Nb7Mo2C8 (C2/m) by DFT (r2SCAN) => shear modulus 164 GPa, Young's modulus 407 GPa
BaLa3Cu2N4 (Amm2) by DFT (r2SCAN) => magnetic moment 0.0 μB/atom
Nb₁₆InPbSi₆C₈ (P6̄, #174) by DFT (r2SCAN) => calculated band gap 0.0 eV
VW(100) slab (Pm3̄m, #221) by DFT (r2SCAN) => surface energy 3.7 J/m2
Cu₂HgSnTe₄ (Pna2₁, #33) by r2SCAN+rVV10 => shear modulus 17 GPa, Young's modulus 42 GPa
ordered In₀.₅Ga₀.₂₅Al₀.₂₅As (R3m, #160) by r2SCAN+rVV10 => calculated band gap 0.5 eV
ZrGaAl₂(221) slab (P4/mmm, #123) by DFT (r2SCAN) => surface energy 1.2 J/m2
LiLa₂YTa₂O₈F₄ (P2/c, #13) by DFT (r2SCAN) => density 6.57 g/cm³, energy above competing phases 27 meV/atom, cohesive energy 6.78 eV/atom